DFT results

With GW (G₀W₀@PBEsol), we obtain for the Pd-Cd compound PdCd (No. 221) a calculated bandgap energy of 0.00 eV.
Calculations on NaMg5 (P6/mmm) with SevenNet-l3i5 (machine-learned potential) yield a stiffness matrix element C44 of 13.22 GPa, a Poisson's ratio (Hill) of 0.289, a v_L (polycrystal) of 5.362 km s⁻¹, a v_t (polycrystal) of 2.923 km s⁻¹ and a Debye temperature from elastic constants of 322.3 K.
Calculations on C2H6Cd (No. 14) with M08-SO yield a calculated bandgap energy of 6.82 eV.
Calculations on K2PbI4 (Imma) with BEEF-vdW yield a hole effective mass (harmonic mean over directions) of 2.160 m_0.